Within RPBE, an ordered alloy with Nb substituting for 1 of 8 Ti atoms in titanium mononitride (Fm3̄m, No. 225) (neutral Ti7NbN8 cell of symmetry Fm-3m, in tension along [100], other stresses relaxed) (remark: not checked against measurements; earlier instabilities weren't tested; the pure host has one before its peak; too small to tell from the k-mesh's error) is found to have a Δσ_ideal/σ_ideal(pure host) of -0.2 %.